DFT results

| Crystal | Space group | Method | Result |
|---|---|---|---|
| CrIrAl2 | Fm-3m | DFT-r2SCAN | density of states at the Fermi energy 0.33 per eV per atom |
| SrSn5 | Immm, orthorhombic | DFT-r2SCAN | bulk elastic modulus 43 GPa |
| BaThWN4 | P2_1/m, monoclinic | DFT-r2SCAN | nearest-neighbour bond length d(W–N) 1.82 Å; nearest-neighbour bond length d(Th–N) 2.38 Å; nearest-neighbour bond length d(Ba–N) 2.69 Å |
| Pb4I3Br5 | P3m1, trigonal | r2SCAN + SOC | r²SCAN bandgap including SOC 1.91 eV |